Calculated properties

r2SCAN+rVV10 with HSE06 band edges run on LiZnN (110) on top of AlAsO4 (01-12) finished: valence band offset of LiZnN with respect to AlAsO4 = 3.95 eV, conduction band offset of LiZnN with respect to AlAsO4 = -0.381 eV
r2SCAN+rVV10 with HSE06 band edges run on ε-GaSe (0001) on top of BaPdS2 (110) finished: valence band offset of GaSe with respect to BaPdS2 = -0.951 eV, conduction band offset of GaSe with respect to BaPdS2 = -0.373 eV
r2SCAN+rVV10 with HSE06 band edges run on KZnF3 (110) on top of GaP (110) finished: valence band offset of KZnF3 with respect to GaP = -2.96 eV, conduction band offset of KZnF3 with respect to GaP = 1.21 eV
r2SCAN+rVV10 with HSE06 band edges run on Li3PO4 (100) on top of LuNbO4 (110) finished: valence band offset of Li3PO4 with respect to LuNbO4 = -1.24 eV, conduction band offset of Li3PO4 with respect to LuNbO4 = 1.52 eV
r2SCAN+rVV10 with HSE06 band edges run on BaO (100) on top of Si (100) finished: valence band offset of BaO with respect to Si = -2.38 eV, conduction band offset of BaO with respect to Si = -0.273 eV
r2SCAN+rVV10 with HSE06 band edges run on BaF2 (110) on top of AuBr (001) finished: valence band offset of BaF2 with respect to AuBr = -2.73 eV, conduction band offset of BaF2 with respect to AuBr = 3.60 eV
r2SCAN+rVV10 with HSE06 band edges run on Fm-3m SrO(100) on Fm-3m LiF(100) finished: valence band offset of SrO with respect to LiF = 4.68 eV, conduction band offset of SrO with respect to LiF = -2.39 eV
r2SCAN+rVV10 with HSE06 band edges run on SiO2 (101) [I-42d] on top of cubic GaN (110) finished: valence band offset of SiO2 with respect to GaN = -1.92 eV, conduction band offset of SiO2 with respect to GaN = 2.90 eV; vs experiment: the interface of GaN with SiO2: valence band offset = 2.4 eV (GaN's edge is the higher, ALD film, XPS), conduction band offset = 3.6 eV (SiO2's edge is the higher, MBE film, in situ XPS/UPS)
r2SCAN+rVV10 with HSE06 band edges run on Ca3BiN (110) on top of CsPbF3 (110) finished: valence band offset of Ca3BiN with respect to CsPbF3 = 3.11 eV, conduction band offset of Ca3BiN with respect to CsPbF3 = 1.05 eV
r2SCAN+rVV10 with HSE06 band edges run on CaCN2 (01-12) on top of hexagonal GaN (11-20) finished: valence band offset of CaCN2 with respect to GaN = 0.215 eV, conduction band offset of CaCN2 with respect to GaN = 1.87 eV
r2SCAN+rVV10 with HSE06 band edges run on MgO (100) on top of SrO (100) finished: valence band offset of MgO with respect to SrO = -0.550 eV, conduction band offset of MgO with respect to SrO = 1.37 eV
r2SCAN+rVV10 with HSE06 band edges run on RbSmO2 (10-14) on top of Ga2AsP (112) [zincblende (110)] (remark: 4f levels left out) finished: valence band offset of RbSmO2 with respect to Ga2AsP = -2.49 eV, conduction band offset of RbSmO2 with respect to Ga2AsP = 0.639 eV
r2SCAN+rVV10 with HSE06 band edges run on HfSe2 (0001) on top of ZrSe2 (0001) finished: valence band offset of HfSe2 with respect to ZrSe2 = -0.0185 eV, conduction band offset of HfSe2 with respect to ZrSe2 = 0.135 eV
r2SCAN+rVV10 with HSE06 band edges run on t-ZrO2 (100) on top of AlAsO4 (01-12) finished: valence band offset of ZrO2 with respect to AlAsO4 = 0.845 eV, conduction band offset of ZrO2 with respect to AlAsO4 = 0.306 eV
r2SCAN+rVV10 with HSE06 band edges run on hexagonal BN (0001) on top of PdP2O6 (210) finished: valence band offset of BN with respect to PdP2O6 = 1.43 eV, conduction band offset of BN with respect to PdP2O6 = 3.00 eV
r2SCAN+rVV10 with HSE06 band edges run on KBr (100) on top of BP (100), fit 2 finished: valence band offset of KBr with respect to BP = -1.01 eV, conduction band offset of KBr with respect to BP = 2.56 eV
r2SCAN+rVV10 with HSE06 band edges run on BeSe (110) on top of CuAlS2 (110) finished: valence band offset of BeSe with respect to CuAlS2 = -0.134 eV, conduction band offset of BeSe with respect to CuAlS2 = 0.0667 eV
r2SCAN+rVV10 with HSE06 band edges run on hexagonal GaN (10-10) on top of MgO2H2 (0001) finished: valence band offset of GaN with respect to MgO2H2 = 2.89 eV, conduction band offset of GaN with respect to MgO2H2 = -0.459 eV
r2SCAN+rVV10 with HSE06 band edges run on RbI (100) on top of BaTe3 (001) finished: valence band offset of RbI with respect to BaTe3 = -0.0574 eV, conduction band offset of RbI with respect to BaTe3 = 3.17 eV
r2SCAN+rVV10 with HSE06 band edges run on RuS2 (100) on top of Cs2O (10-14) finished: valence band offset of RuS2 with respect to Cs2O = -1.18 eV, conduction band offset of RuS2 with respect to Cs2O = -1.70 eV
r2SCAN+rVV10 with HSE06 band edges run on LiF (100) on top of ScF3 (110), fit 3 finished: valence band offset of LiF with respect to ScF3 = 0.261 eV, conduction band offset of LiF with respect to ScF3 = 3.32 eV
r2SCAN+rVV10 with HSE06 band edges run on AlF3 (10-11) on top of CaCO3 (0001), fit 2 finished: valence band offset of AlF3 with respect to CaCO3 = -3.79 eV, conduction band offset of AlF3 with respect to CaCO3 = -0.177 eV
r2SCAN+rVV10 with HSE06 band edges run on KF (100) on top of Ba2CaWO6 (001) finished: valence band offset of KF with respect to Ba2CaWO6 = -3.44 eV, conduction band offset of KF with respect to Ba2CaWO6 = 0.716 eV
r2SCAN+rVV10 with HSE06 band edges run on LiOH (001) on top of TiO2 (112) [I4_1/amd] finished: valence band offset of LiOH with respect to TiO2 = 2.31 eV, conduction band offset of LiOH with respect to TiO2 = 4.90 eV